half-Heusler ZrCoAs was studied in HSE06, where its theoretical band gap equals 1.9 eV. As3 Ge5 K1 P4 in Pmc2_1, #26 was studied in r2SCAN+rVV10, where its theoretical band gap equals 1.6 eV. Within HSE06, F6 Mg1 Pb1 in R-3, #148 is found to have a theoretical least direct gap of 5.49 eV. Cd(SCN)2 in P21/c was studied in r²SCAN, where its volume equals 20 Å³/atom. In1 Pd2 Y1 in Fm-3m, #225 was studied in anisotropic Eliashberg theory in r2SCAN, where its superconducting temperature by anisotropic Eliashberg theory in r2SCAN equals 1.4 K. Ag1 C4 N3 in R-3c, #167 was studied in r²SCAN, where its density equals 3.04 g/cm³, its energy above competing phases equals 530 meV/atom and its cohesive energy equals 5.44 eV/atom. As1 Cd1 La1 O1 in P4/nmm, #129 (start: PBE) was studied in GW (G0W0 from PBE), where its theoretical band gap equals 1.9 eV. Sb1 Sc1 Te1 in P4/nmm, #129 was studied in r²SCAN, where its resistivity at 300 K of a square wire 8 nm wide in r2SCAN equals 48.9 μΩ cm.